Calculated properties

r2SCAN+U gives tetragonal Ba2CrO6W in I4/mmm an effective hole mass parallel to the ab plane of 5.0 m₀ and a m*_h,∥c of 0.41 m₀.
r2SCAN gives SrSi2 in P4332 a ħω_p of 0.70 eV, a Fermi-surface rms average of v_F of 2.19 ×10⁵ m/s and a figure of merit ρ_0λ of 268 ×10⁻¹⁶ Ω m².